{"formula": "InGa2AlO6", "sg": "Cm", "case": "neutral oxygen vacancy (V_O) (next to 1 Ga), simulation box of 30 atoms", "xc": "PBEsol", "calculated largest Eg near the Fermi energy [eV]": 2.085, "calculated E_gap (HOMO-LUMO) [eV]": 2.085}